Relaxed structures from a DFT study of Cu substituting for Si at the coincidence interface of B20 CoSi(001) with Ta-terminated WC-type TaN(0001)

They can include metastable forms and reference structures, such as a clean host or a free molecule. Learned potentials proposed many of the starting structures, and made any amorphous part.

A slab (Co80CuN63Si79Ta84, net moment 1.8 μB), relaxed in r2SCAN with the first 74 atoms held:
307
Lattice="8.7644 0 0 -4.3822 17.5288 0 0 0 33.45" pbc="T T F"
N 7.292 2.448 13.733
N 1.429 2.474 13.706
N 4.379 2.505 13.719
N -0.018 4.941 13.67
N 2.913 4.954 13.697
N 5.825 4.983 13.695
N -1.473 7.415 13.727
N 1.437 7.44 13.696
N 0.001 9.927 13.716
N 5.828 0.007 13.765
N 4.38 7.473 13.751
N 2.921 9.933 13.775
N 5.842 9.959 13.778
N -1.463 12.439 13.833
N 1.44 12.474 13.785
N 0.008 15.025 13.794
N -1.473 17.503 13.765
N 4.363 17.49 13.776
N 4.381 12.469 13.867
N -2.93 14.991 13.857
N 2.909 14.967 13.851
Ta 2.89 1.722 15.095
Ta 7.297 4.138 15.067
Ta 2.886 6.648 15.109
Ta -1.422 9.074 15.103
Ta 0.023 1.628 15.238
Ta 1.437 4.118 15.25
Ta 4.364 4.226 15.189
Ta 0.008 6.552 15.202
Ta 2.894 11.606 15.223
Ta -1.439 14.159 15.224
Ta -0.01 16.723 15.237
Ta 2.881 16.682 15.194
Ta 5.803 1.726 15.277
Ta 5.821 6.644 15.283
Ta 1.441 9.048 15.258
Ta 4.381 9.159 15.267
Ta 0.008 11.543 15.253
Ta 1.414 14.095 15.29
Ta 5.857 11.592 15.386
Ta 4.412 14.145 15.418
Ta -2.922 16.674 15.365
Co 3.571 2.941 17.19
Co 7.95 3.071 17.195
Co 3.635 7.631 17.232
Co -0.873 7.708 17.216
Si 7.155 0.812 17.318
Si 2.756 5.24 17.264
Si 7.116 5.425 17.272
Si 2.671 0.666 17.35
Si 2.774 9.882 17.358
Si -1.777 9.964 17.398
Co 3.743 12.031 17.443
Co -0.918 12.128 17.419
Co -0.904 16.055 17.429
Co 3.705 16.214 17.409
Si 2.769 14.113 17.507
Si 1.381 12.011 17.594
Si -1.949 14.087 17.613
Si 1.373 16.198 17.593
Si 1.377 7.549 17.685
Si 1.378 2.992 17.815
Si 5.741 3.105 17.772
Co 0.522 5.383 17.993
Co 4.878 5.384 18.036
Si 5.742 7.591 17.963
Co 0.504 9.844 18.002
Co 4.888 0.867 18.053
Co 0.491 0.895 18.177
Co 0.541 14.1 18.211
Si -3.023 16.18 18.212
Co 4.858 9.792 18.264
Si 5.747 11.91 18.281
Co 4.791 14.097 18.467
Ta -0.011 1.605 6.521
Ta 2.911 1.606 6.519
Ta 5.832 1.606 6.52
Ta 1.45 4.12 6.5
Ta 4.372 4.12 6.501
Ta 7.293 4.12 6.5
Ta -0.01 6.638 6.503
Ta 2.912 6.638 6.505
Ta 5.832 6.638 6.506
Ta 1.452 9.15 6.526
Ta -1.471 9.15 6.527
Ta 4.373 9.15 6.531
Ta -0.01 16.633 6.549
Ta -0.009 11.65 6.553
Ta 2.914 11.65 6.557
Ta 5.833 11.65 6.559
Ta -1.471 14.141 6.567
Ta 1.452 14.141 6.565
Ta 4.373 14.141 6.571
Ta -2.932 16.632 6.553
Ta 2.912 16.632 6.551
N 1.449 2.449 7.983
N 4.372 2.449 7.983
N 7.293 2.448 7.983
N -0.011 4.961 7.968
N 2.911 4.962 7.969
N 5.832 4.962 7.97
N -1.471 7.473 7.981
N 1.451 7.473 7.98
N 4.373 7.474 7.984
N -0.009 9.979 8.008
N 2.914 9.98 8.012
N 5.833 9.98 8.014
N -1.471 12.477 8.037
N 1.453 12.477 8.035
N 4.374 12.478 8.041
N -2.932 14.971 8.042
N -0.01 14.971 8.037
N 2.914 14.971 8.04
N -1.472 17.47 8.013
N 1.451 17.47 8.013
N 4.372 17.469 8.015
Ta -0.011 1.618 9.41
Ta 2.91 1.619 9.406
Ta 5.832 1.619 9.409
Ta 1.45 4.126 9.386
Ta 4.371 4.127 9.386
Ta 7.293 4.126 9.384
Ta -0.01 6.635 9.389
Ta 2.912 6.636 9.391
Ta 5.832 6.636 9.394
Ta -1.47 9.142 9.415
Ta 1.452 9.142 9.416
Ta 4.373 9.143 9.423
Ta -0.009 11.644 9.446
Ta -2.932 16.642 9.449
Ta -0.01 16.644 9.441
Ta 2.912 16.643 9.445
Ta 2.914 11.645 9.453
Ta 5.834 11.645 9.458
Ta -1.471 14.144 9.465
Ta 1.452 14.144 9.46
Ta 4.374 14.143 9.473
N 7.291 2.449 10.849
N 1.445 2.458 10.848
N 4.374 2.459 10.848
N -0.008 4.959 10.83
N 2.909 4.96 10.833
N 5.829 4.967 10.833
N -1.474 7.461 10.847
N 1.449 7.468 10.844
N 4.375 7.471 10.854
N -0.005 9.97 10.873
N 2.915 9.971 10.885
N 5.831 9.977 10.888
N -1.473 12.474 10.918
N 1.454 12.477 10.909
N 4.378 12.478 10.93
N -2.933 14.976 10.931
N -0.009 14.978 10.913
N 2.916 14.972 10.923
N -1.475 17.475 10.885
N 1.45 17.483 10.885
N 4.374 17.475 10.892
Ta -0.015 1.62 12.31
Ta 2.909 1.627 12.287
Ta 5.83 1.63 12.315
Ta 1.448 4.129 12.283
Ta 4.371 4.137 12.278
Ta 7.288 4.126 12.26
Ta -0.012 6.624 12.279
Ta 2.912 6.63 12.274
Ta 5.829 6.634 12.3
Ta -1.472 9.127 12.297
Ta 1.456 9.131 12.315
Ta 4.377 9.137 12.333
Ta -0.007 11.636 12.345
Ta 2.91 16.648 12.345
Ta -0.01 16.66 12.341
Ta 2.917 11.637 12.357
Ta 5.835 11.64 12.387
Ta -1.467 14.144 12.375
Ta 1.453 14.145 12.37
Ta 4.375 14.142 12.411
Ta -2.934 16.648 12.371
Co 7.025 4.38 19.323
Si 3.551 2.197 19.439
Si 7.907 2.228 19.433
Co 2.647 4.355 19.351
Si 3.525 6.634 19.42
Si -0.824 6.658 19.405
Co -1.71 8.829 19.43
Co 2.608 8.774 19.379
Co 2.62 17.491 19.429
Si -0.795 11.048 19.533
Co -1.687 17.504 19.518
Si 3.516 11.029 19.574
Co 2.61 13.117 19.564
Si -0.811 15.351 19.624
Si 3.489 15.409 19.641
Co -1.711 13.152 19.666
Si 0.512 4.428 20.18
Si 4.9 4.427 20.192
Si 0.511 8.825 20.225
Si 0.51 0.043 20.336
Si 4.907 0.022 20.289
Co 1.403 2.173 20.337
Co 5.781 2.162 20.306
Co 1.396 6.555 20.326
Co 5.787 6.564 20.284
Si 4.904 8.803 20.304
Co 1.404 10.942 20.415
Si 0.523 13.187 20.381
Co 5.799 10.941 20.466
Si 4.901 13.194 20.498
Co -2.969 15.337 20.511
Co 1.394 15.306 20.48
Co 3.61 3.116 21.579
Co 7.976 3.123 21.571
Si 2.707 5.242 21.634
Si 7.097 5.253 21.621
Co -0.779 7.478 21.584
Co 3.6 7.478 21.597
Si 2.717 0.876 21.704
Si 7.081 0.876 21.691
Si -1.639 9.615 21.71
Si 2.705 9.595 21.697
Co -0.764 11.861 21.718
Co 3.578 11.851 21.717
Co -0.771 16.267 21.731
Co 3.574 16.281 21.719
Si -1.656 14.015 21.831
Si 2.709 14.011 21.801
Si 1.335 3.062 22.459
Si 5.728 3.057 22.461
Co 0.449 5.299 22.518
Co 4.853 5.276 22.505
Si 5.73 7.396 22.468
Si 1.321 7.463 22.535
Co 0.489 9.686 22.475
Co 0.465 0.926 22.564
Co 4.857 0.923 22.566
Co 4.83 9.675 22.563
Si 1.347 11.795 22.603
Si 5.746 11.797 22.605
Si -3.052 16.215 22.584
Si 1.341 16.213 22.579
Co 0.482 14.057 22.673
Co 4.851 14.051 22.667
Co 2.665 4.34 23.77
Co 7.05 4.362 23.776
Co -1.798 8.709 23.795
Co 2.747 8.719 23.818
Co 7.037 0 23.871
Si 3.55 2.232 23.89
Si 7.927 2.237 23.891
Si 3.564 6.581 23.88
Si -0.79 6.661 23.945
Co -1.709 13.097 23.931
Co 2.662 13.139 23.917
Co -1.726 17.524 23.863
Si -0.768 10.89 24.004
Si 3.546 10.968 23.982
Si -0.842 15.372 23.983
Si 3.546 15.383 23.98
Si 0.523 0.058 24.748
Si 4.909 0.064 24.749
Co 1.413 2.198 24.712
Co 5.797 2.204 24.714
Si 0.532 4.407 24.686
Si 4.918 4.411 24.686
Co 1.46 6.482 24.709
Co 5.798 6.537 24.711
Cu 0.504 8.772 24.715
Si 4.92 8.775 24.734
Co 5.811 10.934 24.784
Co 1.438 11.039 24.816
Si 0.53 13.184 24.812
Si 4.923 13.178 24.799
Co 1.417 15.345 24.794
Co -2.972 15.355 24.793
Co 3.549 3.123 25.986
Co 7.928 3.129 25.987
Co 3.549 7.472 25.997
Co -0.915 7.429 26.103
Co -0.835 11.879 26.091
Co 3.564 11.892 26.076
Co -0.83 16.301 26.053
Co 3.545 16.298 26.061
Si -1.63 9.6 26.22
Si 2.651 9.599 26.195
Si 2.675 0.916 26.295
Si 7.056 0.918 26.292
Si 2.674 5.247 26.26
Si 7.051 5.254 26.293
Si -1.696 14.048 26.327
Si 2.68 14.052 26.349
Co 0.495 5.307 26.825
Co 4.851 5.3 26.825
Si 1.264 7.518 26.805
Co 0.488 0.969 26.862
Co 4.871 0.974 26.864
Si 1.307 3.126 26.875
Si 5.691 3.129 26.88
Si 5.666 7.451 26.912
Co 4.88 9.679 26.865
Si 5.699 11.881 26.947
Co 0.487 14.128 26.918
Co 4.877 14.113 26.911
Si -3.068 16.295 26.934
Si 1.31 16.303 26.943
Co 0.509 9.757 27.009
Si 1.327 11.941 26.97
